{"formula": "triclinic C7H7NO3S", "sg": "P-1", "case": "at 2 GPa", "xc": "HSE06+D3(BJ)", "computed lowest direct bandgap [eV]": 2.914}
{"formula": "orthorhombic titanium cobalt germanide (TiCoGe)", "sg": "Pnma", "xc": "r²SCAN", "theoretical density [g/cc]": 7.311, "avg. NN distance rNN [Å]": 2.436, "cell parameter a [Å]": 6.206, "b [Å]": 3.778, "lattice parameter c [Å]": 6.953, "avg. NN distance at the Ti site (13 neighbors) [Å]": 2.816}
{"formula": "tetragonal lead tin zinc sulfide (PbSnZnS3)", "sg": "I4mm", "xc": "SevenNet-0 (machine-learned potential)", "atomic volume [Å^3/atom]": 24}
{"formula": "hexagonal calcium iridium sulfide (Ca5Ir3S12)", "sg": "P-62m", "xc": "r2SCAN+D3(BJ)-ATM", "atomic volume [Å^3/atom]": 20}
{"formula": "InYS2", "sg": "Cmme", "xc": "PET-MAD-S 1.6 (machine-learned potential)", "remark": "without LO-TO splitting", "highest Γ-point phonon frequency [cm-1]": 293}
{"formula": "Sr4Ni3PdIn4", "sg": "Pm", "xc": "DFT-LDA", "DOS near EF (about ±0.4 eV) [states/eV per atom]": 0.650}
{"formula": "Lu5Se4S", "sg": "I4/mmm", "case": "-3% biaxial strain in the (001) plane, other dimensions held", "xc": "r²SCAN", "avg. NN distance rNN [Å]": 2.662, "minimum first-shell coordination distance d_min of Lu [Å]": 2.539, "d_max from Lu to its first coordination shell [Å]": 3.087}
{"formula": "orthorhombic Ga2In2B2AsSb5", "sg": "Pmm2", "case": "at 4.5 GPa", "xc": "r²SCAN", "d_max from Ga to its first coordination shell [Å]": 2.579, "(V − V0)/V0 [%]": -6.060}